Simulation summary

r2SCAN predicts that an O atom (bonded to 1 In and 2 Ga; 2.26 Å from the defect) at an O vacancy (charge 0; the missing O was bonded to 1 In, 1 Ga and 2 Zn; nearest metals Ga at 1.5 Å, Zn at 1.8 Å, In at 2.3 Å, Zn at 2.6 Å and Ga at 3.4 Å) in amorphous InGaZnO4 cooled from the melt at 270 K/ps (remark: such values missed their lab check; a learned potential made the glass; the structure isn't a minimum in HSE06; includes a lasting rearrangement of the glass; the sign means little, as η is near 1) has an electric quadrupole coupling constant C_Q of the O-17 nucleus of 5.31 MHz and an asymmetry parameter η of the electric field gradient tensor of 0.90.